DFT results

| crystal | symmetry | theory | remark | highest Γ-point phonon frequency [cm⁻¹] |
|---|---|---|---|---|
| CuCdI3 | C2/m, monoclinic | SevenNet-0+D3(BJ) (machine-learned potential) | without LO-TO splitting | 180 |